| formula | symmetry | case | functional | vacuum work function [eV] | experiment |
|---|---|---|---|---|---|
| (111)-oriented K3In3Bi2 surface | Cmcm | - | r²SCAN | 2.62 | - |
| Pd20Te7 | R-3 | (11-23) surface | r²SCAN | 4.74 | - |
| (0001)-oriented D019 Ti3In surface | P63/mmc | - | GGA-PBEsol | 4.33 | - |
| V3GeC2 | P63/mmc | (10-10) surface | r²SCAN | 4.07 | - |
| (201)-oriented Fe5B2 surface | C2/c | - | r²SCAN | 4.62 | - |
| (103)-oriented La4Zn2O surface | I4/mmm | - | r²SCAN | 2.46 | - |
| (110)-oriented CaCuGa4 surface | Cmcm | - | r²SCAN | 3.67 | - |
| (11-20)-oriented Zr5GaSn3 surface | P63/mcm | - | r²SCAN | 4.03 | - |
| (10-11)-oriented GdY2Ni9 surface | R-3m | - | r²SCAN | 3.10 | - |
| HfSb2 (hafnium diantimonide) | P4/nmm | (110) facet | r²SCAN+rVV10 | 4.58 | - |
| Na3Ag4Sb4 | Immm | (100) surface | r²SCAN+rVV10 | 4.13 | - |
| (013)-oriented NbCoAs surface | Pnma | - | r²SCAN | 4.13 | - |
| (112)-oriented CuAl2-type Ta2Ni surface | I4/mcm | ISPIN = 1 | r²SCAN | 4.30 | - |
| (01-15)-oriented Bi8S3 surface | R-3m | - | r²SCAN+D4 | 4.04 | - |
| (130)-oriented MnIrBr6 surface | C2/m | - | r²SCAN | 6.30 | - |
| (0001)-oriented HfZr2Co9 surface | R-3m | - | r²SCAN | 3.21 | - |
| (211)-oriented ordered Mg0.5Zn0.5Ga surface | Pnma | - | r²SCAN | 4.11 | - |
| LaGeH | Pnma | (001) surface | r²SCAN | 3.06 | - |
| (10-11)-oriented YCu2P2 surface | P-3m1 | - | r²SCAN | 4.41 | - |
| (010)-oriented Ba3Au2Sn3 surface | Cmcm | - | r²SCAN | 3.08 | - |
| AgAsS | Pnma | (011) surface | r²SCAN+rVV10 | 5.24 | - |
| (105)-oriented Mn4Fe2Ga3 surface | I4/mmm | - | r²SCAN | 4.18 | - |
| Dy (dysprosium) | P63/mmc | (10-15) facet | r²SCAN+rVV10 | 2.90 | Dy (A3 (hcp), P63/mmc): work function = 3.09 eV (thermionic) |
| (011)-oriented Hf3Cu4Si4 surface | Immm | - | r²SCAN | 3.87 | - |
| (131)-oriented Zr6C2N surface | C2/m | - | r²SCAN | 3.57 | - |
| (121)-oriented Sc4SiTe3 surface | P2/c | - | r²SCAN+rVV10 | 3.54 | - |
| (011)-oriented MnPd3Ge2 surface | Pnma | - | r²SCAN | 4.16 | - |
| (001)-oriented Zr2Ni6Cu surface | C2/m | ISPIN = 1 | r²SCAN | 4.84 | - |
| (01-13)-oriented Ir2Cu surface | P-3m1 | - | r²SCAN | 4.79 | - |
| Ti4GaC2 | P63/mmc | (10-11) surface | r²SCAN+rVV10 | 3.83 | - |
| Zr6ON2 | Pnnm | (103) surface | r²SCAN | 3.16 | - |
| (11-20)-oriented Ni2HfSb surface | P63/mmc | ISPIN = 1 | r²SCAN | 4.40 | - |